Simulation summary

* LaInO3 (11-20) (P63/mmc), 7.6 Å film: TM ionization potential (IP) 5.10 eV
* In6NP4As (P3m1), neutral P vacancy (site 1 of 4), 36-atom cell: DFT (PBEsol) (remark: doubtful) net magnetic moment of the simulation cell (spin only) 0.107 Bohr magnetons, maximum site-projected spin moment 0.010 Bohr magnetons
* GaBP2 (Pmc21), neutral B vacancy, 32-atom cell: hybrid DFT (HSE06) calculated largest energy gap near the Fermi level 0.477 eV, calculated HOMO-LUMO energy gap ΔEHL 0.000 eV
* LiCaSb (Pnma), neutral Sb self-interstitial, 24-atom cell, from the pure elements: BEEF-vdW (remark: doubtful: it includes the strain energy of another functional's geometry) formation energy 3.10 eV
* Mg6AlO8 (Fm-3m), neutral O vacancy (6-fold site), 60-atom cell, from the pure elements: r2SCAN+rVV10 formation energy 2.12 eV
* CaBi2ZrO6 (R3), neutral O self-interstitial, 30-atom cell, from the pure elements: SevenNet-l3i5 (machine-learned potential) formation energy 0.86 eV
* AlBAs2 (P1), Ge substitutional on As (site 6 of 6), 1 in 24: MS2 calculated largest energy gap near the Fermi level 0.889 eV, calculated HOMO-LUMO energy gap ΔEHL 0.000 eV
* In5GaP5As (P3m1), C substitutional on P (site 4 of 5), 1 in 20: hybrid DFT (HSE06) (remark: doubtful) calculated largest energy gap near the Fermi level 0.907 eV, net magnetic moment of the simulation cell (spin only) 0.000 Bohr magnetons, maximum site-projected spin moment 0.000 Bohr magnetons